[LDA] MoWO4Cl4 in #6 (remark: doubtful): orientationally averaged effective hole mass (harmonic average) = 1.777 m0
[PBE] HfZrGe2Si2N8 in #6 (remark: doubtful): orientationally averaged effective hole mass (harmonic average) = 1.622 m0
[revPBE+D3(BJ)] BiSbBr6 in #5: orientationally averaged effective hole mass (harmonic average) = 2.044 m0
[PBE] In2Al3P2As3 in R3m: orientationally averaged effective hole mass (harmonic average) = 0.244 m0
[rSCAN] YCl3 in #12, 2D slab, 2 layers thick (remark: doubtful): orientationally averaged effective hole mass (harmonic average) = 4.683 m0
[PBEsol+D3(BJ)] Ga2Al2Sb3As in #42 (remark: doubtful: the gap is so narrow that the bands may be inverted): orientationally averaged effective hole mass (harmonic average) = 0.078 m0
[PBE] AlIn2Ga2P5 in #119: orientationally averaged effective hole mass (harmonic average) = 0.204 m0, Hill-averaged shear modulus GH = 40.43 GPa, Young's modulus E in the Hill approximation = 101.7 GPa, elastic modulus C11 = 131.5 GPa, elastic modulus C12 = 26.53 GPa, elastic modulus C13 = 51.59 GPa
[GLLB-SC] HfSSe in #12: orientationally averaged effective hole mass (harmonic average) = 0.308 m0